First-principles data

Within DFT (r2SCAN), ScZn2 (space group P-62m) is found to have a states at the Fermi level of 0.40 per eV per atom.

Mn2Mo3O8 (space group P63mc) was studied in r2SCAN+U, where its gap slope with pressure equals -25.6 meV/GPa, its computed gap slope with log volume equals 4.36 eV, its computed least direct gap slope with log volume equals 4.36 eV, its log moment slope with log volume equals 0.09 and its hydrostatic bulk modulus equals 170 GPa.

Within DFT (r2SCAN), ZrMn2Ge2 (space group I4/mmm) is found to have an interband ε2 (0.5 eV) of 46, an interband ε2 (0.75 eV) of 39, an interband ε2 (1 eV) of 26, an interband ε2 (1.25 eV) of 23, an interband ε2 (1.5 eV) of 21 and an interband ε2 (2 eV) of 19.

Sr2La2MgTi3O12 (space group P1) was studied in DFT (r2SCAN), where its elastic constant (C11) equals 263 GPa, its elastic constant (C12) equals 85.5 GPa, its elastic constant (C13) equals 87.2 GPa, its elastic constant (C22) equals 297 GPa, its elastic constant (C23) equals 124 GPa and its elastic constant (C33) equals 279 GPa.

Ca2FeO3Cl (space group P4/nmm) was studied in r2SCAN+U shifted to the HSE06 gap, where its refractive index at 589 nm (across c) equals 2.03 and its refractive index at 589 nm (along c) equals 1.97.

Within DFT (r2SCAN), Sc8SiTe4Se3 (space group R-3m) is found to have a volume of 23 Å³/atom.

LiCeIn2Br6 (space group P21/c) was studied in r2SCAN+U, where its nearest neighbours (Li–Br) equals 2.75 Å, its nearest neighbours (Ce–Br) equals 2.91 Å and its nearest neighbours (In–Br) equals 3.28 Å.

Sr3TaP3O (space group Pnma) was studied in r2SCAN+rVV10, where its bulk modulus equals 54 GPa.